Computed values

We ran PBEsol on HSE06 geometries on the Mn-F pair (Mn_Ga–F_i) in gallium(III) nitride (GaN) (charge +1, spin 1, about Cs symmetry, nucleus: N with 1 Mn at 1.90 Å and 3 Ga at 1.97 to 2.10 Å, 1.9 Å from the atom with the most spin, mean of 2 alike) (remark: may be spin-contaminated) and found that its ¹⁴N isotropic hyperfine coupling constant is -0.98 MHz, its nitrogen-14 anisotropic hyperfine parameter (A∥ − a)/2 is -1.78 MHz, its quadrupolar coupling constant CQ for nitrogen-14 is 1.67 MHz and its spin density integrated over the atom's Voronoi cell is -0.036 electrons.